First-principles data

* Cu2CdSiS4 in Pmn21, Sb substituting for Cd, 1 in 4: DFT-PBEsol ΔE_sub 2.31 eV